Computed values

Within r2SCAN+rVV10, I on the Br site in rhombohedral RhTe6Br3 [R-3c] (sublattice concentration 1/12) (remark: doubtful: it includes the strain energy of another functional's geometry) is found to have a substitutional energy of 0.3 eV.
a tetragonal Cd4HgSe5(100) slab [I-4m2] (8.6 Å thick film) was studied in PBEsol, where its electron affinity χ equals 4.5 eV.